Calculated properties

formula & system & method & remark & result \\
\hline
amorphous indium gallium oxide with an atomic In:Ga ratio of 3:1 & O atom (neighbours In at 2.17 Å (which has 5 O), In at 2.19 Å (5 O), In at 2.26 Å (4 O), In at 2.32 Å (5 O); 2.41 Å from the defect) at an O vacancy (charge 0; the missing O was bonded to 3 In; nearest metals In at 1.6 Å, In at 1.8 Å, In at 2.3 Å, Ga at 3.6 Å and In at 3.8 Å), broadening of 1 eV, energy axis shifted so the ZnO peak matches experiment & r²SCAN with a full core hole & such values missed their lab check; a learned potential made the glass & O K-edge absorption threshold (taken at a cross-section of 0.25 Mb) 531.14 eV; centre of gravity of the oxygen K-edge X-ray absorption spectrum over 528–548 eV 537.88 eV; 1st peak energy in O K-XANES (of 5 peaks) 532.7 eV; O K-edge absorption peak energy (2nd of 5 peaks) 535.4 eV; O K-edge XANES peak position (peak 3 of 5) 538.8 eV; location of the 4th of 5 maxima in the O K-edge absorption cross-section 543.6 eV \\
hafnon (hafnium(IV) silicate) & complex formed by F replacing O and La replacing Hf (FO–LaHf), charge -1, spin 1/2, about Cs symmetry, nucleus: Hf with 7 O at 2.07 to 2.22 Å and 1 F at 2.37 Å, 3.31 Å from the atom with the most spin & PBEsol on HSE06 geometries & this charge is never the stable one & net unpaired spin inside the atomic Voronoi polyhedron 0.019 electrons \\
one Cr atom on free-standing intact monolayer h-BN under 2% biaxial tension & at the highest point of the minimum-energy path through the sheet & r²SCAN+rVV10 & - & sheet deformation energy 11.72 eV \\
B diffusion along the coincidence interface of Rh(111) with N-terminated wurtzite AlN(000-1) & commensurate 4:3 interface supercell, rotated 30°, AlN strained -0.1%/-0.1% & DFT-r2SCAN & this method missed its lab check; an idealized interface & migration activation energy E$_{m}$ of the B interstitial along [$\bar{1}$01] 1.45 eV; migration activation energy E$_{m}$ of the B interstitial along [1$\bar{2}$1] 1.45 eV \\